First-principles data

surface reaction Ru(cyclo[C(CH2CH2)CHCHCHCH])(ads) → Ru(ads) + cyclo[C(CH2CH2)CHCHCHCH](ads) on RuAl(110) (Al/Ru termination); rev-vdW-DF2 (remark: the saddle has no imaginary mode on a rigid slab; a much lower path may exist; DFT didn't follow the whole path); Ru-C bond length in the transition state (breaking bond) 2.96 angstrom; net Bader charge of the adsorbate at the transition state -1.39 e; ΔE_ZPE‡ for the forward reaction -0.02 eV